First-principles data

a-In0.59Sn0.41Ox was studied in r2SCAN+rVV10 (remark: a learned potential made the glass), where its dielectric constant (electronic part) equals 4.43 and its static permittivity εs equals 16.1.
a-Si0.43Y0.26Zr0.24B0.07O1.84 was studied in r2SCAN+rVV10 (remark: a learned potential made the glass), where its dielectric constant (electronic part) equals 3.26 and its static permittivity εs equals 12.0.
Within r2SCAN+rVV10, a-Ta0.95Al0.05O2.45 (remark: a learned potential made the glass) is found to have a dielectric constant (electronic part) of 4.23 and a static permittivity εs of 19.7.
a-La0.63Zr0.16Hf0.12Ti0.09O1.69 was studied in r2SCAN+rVV10 (remark: a learned potential made the glass), where its dielectric constant (electronic part) equals 4.33 and its static permittivity εs equals 25.9.